Calculated properties

HSE predicts that As-for-Si substitution near the SiO<sub>2</sub>/Si<sub>3</sub>N<sub>4</sub> interface (1.1 Å into the amorphous SiO2 from interface 2, at a site bonded to 1 N + 3 O) (remark: one site in one model; this method missed its lab check) has a vertical charge transition level above the VBM of amorphous Si<sub>3</sub>N<sub>4</sub> (charge +1 → 0) of 3.73 eV, an E<sub>rel</sub> (q: +1 → 0, after the vertical transition) of 2.80 eV and a mass-weighted structural difference between the equilibrium geometries in charge states +1 and 0 of 5.3 amu^½ Å.